Computed values

Task: estimate the HSE06 on r²SCAN geometries result for an O atom (bonded to 3 Ga; 3.37 Å from the defect) at an O vacancy holding two H (charge 0; as two H on metals; the missing O was bonded to 2 Ga and 2 Zn; nearest metals Zn at 1.8 Å, Ga at 2.0 Å, Ga at 2.1 Å, Zn at 2.3 Å and Ga at 3.3 Å) in amorphous oxide of Ga and Zn in the atomic ratio 5:1 (remark: such values missed their lab check; a learned potential made the glass).
Answer: C_Q(¹⁷O) 5.91 MHz